Computed values

monoclinic FeCoPd$_{4}$Ni$_{10}$ (C2/m, #12), under uniaxial strain of +1% in the [010] direction by PBEsol -> volume 11.8 Å³/atom
orthorhombic Ca$_{4}$NiAu$_{3}$ (Pmm2, #25) by PBEsol -> DOS near E$_{F}$ (about ±0.2 eV) 0.475 states/eV per atom
rhombohedral Lu$_{2}$GeSe (R$\bar{3}$m, #166) by HSE06 -> B$_{0}$ 70 GPa
cubic MoNi$_{7}$ (Fm$\bar{3}$m, #225), -4.5% equibiaxial strain in (001), other strain components zero by r2SCAN -> DOS near E$_{F}$ (about ±0.2 eV) 0.951 states/eV per atom, spin polarization near E$_{F}$ -32.28 %, max. atomic spin moment m$_{s}$ 0.834 μB, strain energy E$_{s}$ 82.15 meV/atom, average in-plane normal stress (+ tensile, − compressive) -29.12 GPa
orthorhombic Li$_{7}$Cu (Pmmm, #47) by PET-OMat-S (machine-learned potential) (remark: doubtful: it relaxed to a cell whose proportions differ from the given one's by over 8%) -> ΔE$_{f}$ 0.00 eV/atom
C10H8BCl2N2 (P-1), at 1 GPa by HSE06+D3 -> longest N bond length in the first coordination shell 1.513 angstrom, relative volume change -6.825 %
NiTaNb2W4 (C2/m) by r2SCAN -> DOS near E$_{F}$ (about ±0.2 eV) 0.785 states/eV per atom
monoclinic CuAgSc$_{2}$S$_{3}$Te (Cm, #8) by rMS-RPBEl -> conduction-band effective mass 0.94 mₑ